DFT results

Rb2B2S5 (space group Pnma) by r2SCAN+rVV10 -> Bader partial charge averaged over Rb sites 0.84 e, Bader partial charge averaged over B sites 1.77 e, Bader partial charge averaged over S sites -1.04 e
Cl6 In1 Mg1 U1 (space group P-31c, #163) by r2SCAN+U -> ΔEf -1.90 eV per atom
Mo1 Na3 O6 Y2 (space group C2/m, #12) by r2SCAN+U shifted to the HSE06 gap -> direct optical absorption onset E_onset at 1 μm⁻¹ 4.05 eV, theoretical absorption onset relative to the band gap 0.78 eV, direct optical absorption onset E_onset at 10 μm⁻¹ 5.25 eV, absorption coefficient at 589 nm from direct transitions 0.00 per μm, ideal solar conversion efficiency of a 0.5 micron thick PV cell without phonon-assisted absorption 0.7 %
yttrium dialuminide (space group P63/mmc, #194) by r2SCAN meta-GGA -> ε2^inter(0.5 eV) 75, ε2^inter(0.75 eV) 52, ε2^inter(1 eV) 33, ε2^inter(1.25 eV) 27, ε2^inter(1.5 eV) 26, ε2^inter(2 eV) 32
Sr2(CN2)I2 (space group C2/m) by r2SCAN+rVV10 shifted to the HSE06 gap -> direct optical absorption onset E_onset at 1 μm⁻¹ 5.38 eV, theoretical absorption onset relative to the band gap 0.38 eV, direct optical absorption onset E_onset at 10 μm⁻¹ 5.62 eV, absorption coefficient at 589 nm from direct transitions 0.00 per μm, ideal solar conversion efficiency of a 0.5 micron thick PV cell without phonon-assisted absorption 0.0 %
Mg14ZnSb (space group P-6m2) by r2SCAN meta-GGA -> Sb-site Vzz 8.62 ×10²¹ V/m², asymmetry parameter η of the Sb EFG tensor 0.00, size of the Sb NMR quadrupolar coupling CQ 113 MHz, max. NQR freq. (Sb) 34.0 MHz
Al1 Mn2 (space group Cmcm, #63) by r2SCAN meta-GGA -> real part of the relative permittivity at 633 nm 1.2, dielectric loss factor ε″ at 633 nm wavelength 19
F1 Sn3 Sr5 (space group I4/mcm, #140) by r2SCAN meta-GGA -> volume per atom 32.9 Å^3/atom